Simulation summary

the Hf-Ti compound HfTi2 (No. 191) was studied in GGA-PBEsol, where its lowest optical phonon at the zone centre (negative if imaginary) equals 133.5 cm⁻¹, its resistivity from phonons at 300 K (in the basal plane) equals 41.26 μΩ cm, its resistivity from phonons at 300 K (along c) equals 54.92 μΩ cm and its electrons' mean free path at 300 K equals 3.522 nm.
Within PET-OMAD-S+D3(BJ) (machine-learned potential), BiSb3S6 (No. 8) (at 1.5 GPa) is found to have a lowest optical phonon at the zone centre (negative if imaginary) of 52.16 cm⁻¹.
Within GGA-PBEsol, MoVAl6 (P4/mmm) is found to have a lowest optical phonon at the zone centre (negative if imaginary) of 148.1 cm⁻¹.
Within DFT-LDA, Bi2STeCl2 (P3m1) (-1% uniaxial strain along [0001]) is found to have a lowest optical phonon at the zone centre (negative if imaginary) of 26.21 cm⁻¹.